Formula  Space group  System  Theory  Electronic density of states near the Fermi level (within about 0.4 eV) [states/eV per atom]
NiCr2B2  P4/mbm, #127  substitutional nitrogen impurity at the boron site, 1/16 substitution  r²SCAN-L  0.775
RuB  P-6m2  Mg substituting for Ru, 1 in 18  DFT-r2SCAN  0.289